DFT results

MgAgInSeS2 (Cm); LDA (remark: doubtful: it includes the strain energy of another functional's geometry); energy relative to the composition-weighted average of MgAgInSe3 and MgAgInS3 in their Cm forms: 11.1 meV atom⁻¹